Compound; Symmetry; System; Theory; Remark; Result
cuprite (dicopper oxide); -; substitutional nitrogen impurity at the oxygen site paired with a copper monovacancy; r²SCAN; -; binding energy (positive if they attract) (N_O(0) + v_Cu(-1) → N_O–v_Cu(-1)) -0.24 eV
Cu2MgSnTe4; I-42m; Mg vacancy, in the growth that favours it most; r2SCAN+rVV10 with HSE06 band edges; further charges may be stable; "formation energy with Fermi level at valence band top (charge 0) 1.45 eV; formation energy with Fermi level at valence band top (charge -1) 1.51 eV; formation energy with Fermi level at valence band top (charge -2) 1.73 eV"